| formula | space group | case | theory | total magnetization of the cell [μB] | largest local magnetic moment (spin contribution) [μB] |
|---|---|---|---|---|---|
| MgS₂O₇ | P1̄, No. 2 | gold substitutional on magnesium (Au_Mg) (site 1 of 2), 1/4 substitution | PBEsol+D3 | 1 | 0.558 |
| KCrC₄H₄O₁₀ | C2/m, No. 12 | neutral interstitial fluorine atom (Fᵢ), supercell of 40 atoms | MGGAC | 5.008 | 2.865 |